formula & system & method & remark & result \\
\hline
S at the coincidence interface between Mo(110) and bilayer graphene & area per solute 1.12 nm², commensurate at 16:22 surface cells, twist angle of 6.2°, in-plane strains of -0.1% and -2.6% in the graphene & r2SCAN+rVV10 & not checked against measurements; an idealized interface, with no sites tried inside the graphene & surface segregation energy E_seg^surf relative to substitution in bulk Mo, solute on the Mo fracture surface (negative if bound) -4.65 eV \\
magnesium at the coincidence-lattice interface between the (110) face of Mo and the (001) face of TiN & one solute atom per 0.84 nm², with TiN strained -1.9% and -4.1% to fit a 12:10 surface-cell match at 26.2° rotation & DFT (r2SCAN) & not checked against measurements; an idealized interface, with no sites tried inside the TiN; the fracture surfaces are metastable & E_seg,FS (solute, bulk Mo substitutional site to TiN fracture surface, negative if bound) 0.40 eV \\